Computed values

LAK on r2SCAN geometries gives an H atom (neighbours Zn at 1.57 Å (which has 3 O), In at 1.91 Å (6 O), Zn at 2.12 Å (4 O); nearest O at 2.28 and 2.47 Å) at interstitial H (charge -1; as H on metal; nearest metals Zn at 1.6 Å, In at 1.9 Å, Zn at 2.1 Å, Zn at 2.6 Å and Zn at 3.2 Å) in amorphous In-Zn oxide (In:Zn = 1:2) (remark: such values missed their lab check, which had only other elements; a learned potential made the glass; usually not the lowest form at this charge) an electric quadrupole coupling constant C_Q of the ²H nucleus of 0.087 MHz and a η$_{Q}$ of 0.19.

HSE06 on r2SCAN geometries predicts that an H atom (neighbours Ga at 1.73 Å (which has 4 O), Ga at 1.75 Å (3 O); nearest O at 2.48 and 2.58 Å) at an O vacancy holding two H (charge +2; as one H on metal and a hydroxyl; the missing O was bonded to 3 Ga; nearest metals Ga at 1.9 Å, Ga at 2.0 Å, Ga at 2.4 Å, In at 3.3 Å and Ga at 3.3 Å) in indium gallium oxide (amorphous, 1 In per 1 Ga) (remark: such values missed their lab check, which had only other elements; a learned potential made the glass) has an electric quadrupole coupling constant C_Q of the ²H nucleus of 0.079 MHz and a η$_{Q}$ of 0.16.